Simulation summary

| Compound | Symmetry | System | Functional | Remark | Result | measured |
|---|---|---|---|---|---|---|
| Hf2Ta3C5 | C2/m | S substituting for C (next to 6 Hf), 1 in 15 | PW91 | doubtful: it includes the strain energy of another functional's geometry | substitution energy 0.20 eV | - |
| BiSbS$_3$ | Cm | - | r2SCAN+D3(BJ) | - | average interlayer distance d 9.225 angstrom | - |
| Sn$_2$GeSeTe$_2$ | P3m1 | (11-20) face, 8.7 Å slab | PET-OMAD-S (machine-learned potential) | - | surface energy per unit area 0.28 J/m^2 | - |
| boron nitride | P-6m2 | free-standing 2D crystal, 3L | LDA | - | cleavage energy E$_{cl}$ 0.16 J/m^2 | - |
| WZ indium phosphide | - | V$_\text{P}^{×}$, supercell of 36 atoms | HSE06+D3(BJ) | doubtful | total spin magnetic moment of the cell 1 μB | - |
| wurtzite GaSb | P63mc | (10-10) surface, 14.9 Å film | HSE06 | - | E$_{vac}$ − E$_{VBM}$ 4.78 eV | GaSb (F-43m): ionisation energy = 4.91 eV |
| TiOF | R-3m | (0001) surface, 17.3 Å film | PBEsol | - | net spin moment 0.33 μB/atom | - |
| MgNiO$_2$ | R-3m | V$_\text{O}^{×}$, supercell of 28 atoms | PBEsol | - | total spin magnetic moment of the cell 12 μB; highest spin magnetic moment among all atomic sites 1.519 μB | - |
| CoWP | Pnma | (010) face, 5.6 Å slab | LDA | doubtful: it includes the strain energy of another functional's geometry | surface energy per unit area 3.06 J/m^2 | - |
| RuCuAl$_{12}$ | Amm2 | Zn$_\text{Al}$ (next to 9 Al and 2 Ru), sublattice concentration 1/48 | r2SCAN+D3(BJ)-ATM | doubtful: it includes the strain energy of another functional's geometry | substitution energy 0.24 eV | - |
| Y$_5$Pb$_3$ | P6$_3$/mcm | H$_\text{i}^{×}$, supercell of 32 atoms, under lead-rich conditions | r2SCAN | - | formation energy -0.65 eV | - |
| LuNaSSe | I4$_1$md | (110) face, 11.9 Å slab | r2SCAN+SOC | doubtful: it includes the strain energy of another functional's geometry | surface energy per unit area 0.73 J/m^2 | - |
| Ge | P43212 | neutral Ge vacancy (site 1 of 2), 24-atom cell, from the pure elements | GFN1-xTB (tight binding) | - | formation energy 1.18 eV | - |
| ScInO$_3$ | R-3 | (0001) face, 9.7 Å slab | PBE | - | E$_{vac}$ − E$_{VBM}$ 6.21 eV | - |
| scandium aluminate | R3c | - | PBE | doubtful | electron band mass 2.83 m_0 | - |
| Ta5NbN6 | P-62m | (10-10) surface, 4.5 Å film | r2SCAN | - | D(E) averaged from about 0.2 eV below to about 0.2 eV above E$_F$ 0.843 states/eV per atom | - |